{"formula": "TiPb2S6", "sg": "P-3m1", "case": "-0.75% biaxial strain in the (0001) plane", "xc": "PBE+D3(BJ)", "unit cell dimension a [Å]": 3.656, "unit-cell parameter c [Å]": 16.95, "mass density [g/cm3]": 5.540, "average nearest-neighbour interatomic distance [Å]": 2.594, "shortest bond length from Pb to its first coordination sphere [Å]": 2.651, "longest center-to-vertex distance in the Pb coordination polyhedron [Å]": 2.654}
{"formula": "LaAgVO4", "sg": "P4/nmm, No. 129", "xc": "PBE+U", "unit cell dimension a [Å]": 3.972, "unit-cell parameter c [Å]": 12.50}
{"formula": "Cd3BiNAs2", "sg": "P-6m2, No. 187", "case": "P = 1.5 GPa", "xc": "r2SCAN", "unit cell dimension a [Å]": 4.359, "unit-cell parameter c [Å]": 11.00, "mass density [g/cm3]": 6.514, "average nearest-neighbour interatomic distance [Å]": 2.452, "shortest bond length from N to its first coordination sphere [Å]": 2.399, "longest center-to-vertex distance in the N coordination polyhedron [Å]": 2.517}
{"formula": "Fe5PtNi4", "sg": "P4/mmm, No. 123", "xc": "PBEsol", "unit cell dimension a [Å]": 2.543, "unit-cell parameter c [Å]": 17.62, "mass density [g/cm3]": 10.34, "average nearest-neighbour interatomic distance [Å]": 2.489}
{"formula": "PbSnO2Se", "sg": "I4mm, No. 107", "case": "P = 3 GPa", "xc": "PBEsol", "unit cell dimension a [Å]": 3.693, "unit-cell parameter c [Å]": 12.25, "mass density [g/cm3]": 8.685, "average nearest-neighbour interatomic distance [Å]": 2.364, "shortest bond length from Sn to its first coordination sphere [Å]": 2.133, "longest center-to-vertex distance in the Sn coordination polyhedron [Å]": 2.133}
{"formula": "Hf2ZrTiO8", "sg": "Cm, No. 8", "case": "-1% equibiaxial strain in (010)", "xc": "r2SCAN", "unit cell dimension a [Å]": 10.93, "cell parameter along the b axis [Å]": 3.979, "unit-cell parameter c [Å]": 7.790, "mass density [g/cm3]": 6.537, "average nearest-neighbour interatomic distance [Å]": 1.996, "shortest bond length from Ti to its first coordination sphere [Å]": 1.915}
{"formula": "W2MoSi6", "sg": "C222", "case": "+0.5% uniaxial strain along [001]", "xc": "PBE", "unit cell dimension a [Å]": 4.607, "cell parameter along the b axis [Å]": 7.987, "unit-cell parameter c [Å]": 6.665, "mass density [g/cm3]": 8.560, "average nearest-neighbour interatomic distance [Å]": 2.581, "shortest bond length from Mo to its first coordination sphere [Å]": 2.590}
{"formula": "ZrTiN2O", "sg": "Cm, No. 8", "case": "P = 5 GPa", "xc": "PBEsol", "unit cell dimension a [Å]": 13.03, "cell parameter along the b axis [Å]": 3.155, "unit-cell parameter c [Å]": 7.925, "mass density [g/cm3]": 5.729, "average nearest-neighbour interatomic distance [Å]": 2.019, "shortest bond length from N to its first coordination sphere [Å]": 1.915}